Calculated properties

Calculations on CsCd4As3 (R-3m) with GGA-PBEsol yield a DOS near E<sub>F</sub> (about ±0.4 eV) of 0.096 states/eV per atom.
Calculations on an iodine substitutional on selenium (I<sub>Se</sub>) (next to 2 Ti and 1 Zr) in a sheet of ZrTiSe<sub>2</sub>Te<sub>2</sub> (doped with 8.33% iodine) with DFT-LDA (remark: doubtful) yield a DOS near E<sub>F</sub> (about ±0.4 eV) of 0.375 states/eV per atom.
Calculations on Sc<sub>2</sub>BC<sub>2</sub> (Fmmm, #69) with LAK yield a DOS near E<sub>F</sub> (about ±0.4 eV) of 0.332 states/eV per atom.
Calculations on a neutral hafnium-site vacancy (V<sub>Hf</sub>) (site 2 of 2) in ordered Hf<sub>0.8</sub>Ti<sub>0.2</sub>N (C2/m, #12) (30-atom supercell) with GGA-PBEsol yield a DOS near E<sub>F</sub> (about ±0.4 eV) of 0.256 states/eV per atom.
Calculations on RuB2-type OsB<sub>2</sub> with WC yield a DOS near E<sub>F</sub> (about ±0.4 eV) of 0.223 states/eV per atom.
Calculations on the tantalum vanadium carbide Ta<sub>5</sub>VC<sub>6</sub> (C2/m, #12) with GGA-PBE yield a DOS near E<sub>F</sub> (about ±0.4 eV) of 0.338 states/eV per atom.
With r²SCAN, we obtain for the rhenium molybdenum oxide ReMoO<sub>6</sub> (P4mm, #99) a DOS near E<sub>F</sub> (about ±0.4 eV) of 0.172 states/eV per atom.
With DFT-LDA, we obtain for L12 CuPt<sub>3</sub> (Pm-3m, #221) a DOS near E<sub>F</sub> (about ±0.4 eV) of 0.792 states/eV per atom and an alloy formation energy referenced to the Fm-3m phases of platinum and copper of -104.1 meV per atom.
Calculations on the strontium cobalt phosphide SrCo<sub>2</sub>P<sub>2</sub> (I4/mmm, #139) with GGA-PBEsol yield a DOS near E<sub>F</sub> (about ±0.4 eV) of 0.703 states/eV per atom, a DOS spin polarization near E<sub>F</sub> of 15.95 % and a largest local spin magnetic moment μ<sub>spin</sub> of 0.335 μ_B.
With r²SCAN, we obtain for neutral hydrogen in an interstitial position (H<sub>i</sub>) in CsCl-type RuSi (Pm-3m, #221) (32-atom supercell) a DOS near E<sub>F</sub> (about ±0.4 eV) of 0.173 states/eV per atom.
Calculations on a neutral tantalum-on-hafnium antisite defect (Ta<sub>Hf</sub>) in hafnium tantalum carbide HfTaC<sub>2</sub> (R-3m, #166) (28-atom supercell) with DFT-LDA yield a DOS near E<sub>F</sub> (about ±0.4 eV) of 0.271 states/eV per atom.
Calculations on a titanium substitutional on zirconium (Ti<sub>Zr</sub>) in ZrNi<sub>4</sub>Zn intermetallic (F-43m, #216) (on 1 of 4 sublattice sites) with GGA-PBE yield a DOS near E<sub>F</sub> (about ±0.4 eV) of 0.709 states/eV per atom.
With GGA-PBEsol, we obtain for antiperovskite Ti<sub>3</sub>TlC a DOS near E<sub>F</sub> (about ±0.4 eV) of 0.769 states/eV per atom.
Calculations on a bismuth substitutional on tantalum (Bi<sub>Ta</sub>) (next to 6 C) in TaMoCN (P3m1, #156) (on 1 of 8 sublattice sites) with GGA-PBE yield a DOS near E<sub>F</sub> (about ±0.4 eV) of 0.323 states/eV per atom.
Calculations on A15 Nb<sub>3</sub>Pb with r²SCAN (remark: doubtful) yield a DOS near E<sub>F</sub> (about ±0.4 eV) of 0.961 states/eV per atom.
Calculations on a neutral nitrogen-site vacancy (V<sub>N</sub>) (site 3 of 3) in Nb<sub>4</sub>CN<sub>3</sub> (Cm, #8) (24-atom supercell) with RPBE yield a DOS near E<sub>F</sub> (about ±0.4 eV) of 0.350 states/eV per atom.
With GGA-PBEsol, we obtain for a neutral O interstitial in Sr2TiMoO6 (I4/m) (30-atom cell) (remark: doubtful: the average over energy may be far from the value at the Fermi level itself, and can even change the other way) a DOS near E<sub>F</sub> (about ±0.4 eV) of 0.276 states/eV per atom.
Calculations on a substitutional chromium dopant (Cr<sub>Mo</sub>) in bcc Mo (on 1 of 32 sublattice sites) with GGA-PBE yield a DOS near E<sub>F</sub> (about ±0.4 eV) of 0.670 states/eV per atom.
With r²SCAN, we obtain for a neutral phosphorus-on-yttrium antisite defect (P<sub>Y</sub>) (site 3 of 3) in yttrium scandium indium phosphide Y<sub>3</sub>Sc<sub>2</sub>InP<sub>6</sub> (P3m1, #156) (48-atom supercell) a DOS near E<sub>F</sub> (about ±0.4 eV) of 0.167 states/eV per atom.
With GGA-PBEsol, we obtain for a rubidium substitutional on strontium (Rb<sub>Sr</sub>) in BaSrSbVO<sub>6</sub> (F-43m, #216) (on 1 of 4 sublattice sites) (remark: doubtful) a DOS near E<sub>F</sub> (about ±0.4 eV) of 0.398 states/eV per atom and a DOS spin polarization near E<sub>F</sub> of 96.28 %.
With DFT-LDA, we obtain for Li substituting for Ag in AgCuAl2 (P4mm) (25% Li) a DOS near E<sub>F</sub> (about ±0.4 eV) of 0.343 states/eV per atom.
With optB88-vdW, we obtain for the vanadium molybdenum tungsten oxide VMoW<sub>2</sub>O<sub>10</sub> (Cm, #8) a DOS near E<sub>F</sub> (about ±0.4 eV) of 0.325 states/eV per atom, a DOS spin polarization near E<sub>F</sub> of 18.87 % and a largest local spin magnetic moment μ<sub>spin</sub> of 0.805 μ_B.
With GGA-PBE, we obtain for a chlorine substitutional on gallium (Cl<sub>Ga</sub>) (next to 2 Ge) in gallium germanide Ga<sub>13</sub>Ge<sub>2</sub> (R-3m, #166) (on 1 of 26 sublattice sites) (remark: doubtful) a DOS near E<sub>F</sub> (about ±0.4 eV) of 0.271 states/eV per atom.
Calculations on a germanium substitutional on silicon (Ge<sub>Si</sub>) (next to 3 Co, 1 Ni and 6 Si) in cobalt nickel silicide Co<sub>2</sub>NiSi<sub>6</sub> (P-3m1, #164) (doped with 4.17% germanium) with DFT-LDA yield a DOS near E<sub>F</sub> (about ±0.4 eV) of 0.230 states/eV per atom.